formula, symmetry, functional, remark, formation enthalpy [eV per atom]
WSi3C4, Amm2, r2SCAN+SOC, -, 0.12
NiCu2Al, P4/mmm, optB86b-vdW, -, -0.29
HfZr2S6, C2/m, r2SCAN+D3(BJ), -, -1.89
LaY2Tl3Se6, C2/m, SevenNet-l3i5 (machine-learned potential), -, -1.42
TaPtSi, P63mc, HSE06, -, -0.65
Hf2V2C3N, Pmmm, PET-OMAD-S (machine-learned potential), -, -0.85
BaCuGaGe2, I-4m2, HSE06, doubtful: it includes the strain energy of another functional's geometry, -0.38
SrSnS3, R-3c, HSE06, -, -1.06
Pt5SiP, P4/mmm, MACE-MPA-0 (machine-learned potential), -, -0.35
SnGe2S6, C2/c, r²SCAN, -, -0.39
Mo3Ru, Immm, PBEsol, -, 0.13
CsCuSi2, P42/mmc, HSE06, -, 0.52
MgZr3, Pmmn, SCAN, doubtful: it includes the strain energy of another functional's geometry, 0.03
WSe3, Pbcm, AM05, doubtful: it includes the strain energy of another functional's geometry, 0.15
α2-Ti3Ga, -, LDA, -, -0.37
SrRu2BGe2, P4/mmm, r²SCAN, -, -0.48